First-principles data

crystal & symmetry & system & observed & theory & remark & valence band maximum below the vacuum level [eV] \\
\hline
MgSnGe$_2$O$_6$ & R3 & atomically thin sheet, N = 3 layers & - & vdW-DF2 & doubtful & 5.38 \\
GaSb & P42/mnm & (001) surface, 4.3 Å film & GaSb (F-43m): ionisation energy 4.71 eV (photothreshold) & DFT-PBEsol & - & 5.23 \\